Calculated properties

r²SCAN gives amorphous Pd80Si20 with one added Hf atom (relaxed from the largest voids, mean over sites) (remark: a learned potential made the glass) a net Bader charge on Hf at the saddle point of the lowest-barrier jump of 1.83 e, a V_B(Hf) at the TS of the lowest-E_a hop of 12.3 Å3, a μ(Hf) at the saddle point, lowest-barrier hop of 0 Bohr magnetons and a closest-atom distance from Hf at the transition state of the lowest-barrier diffusion hop of 2.52 Å.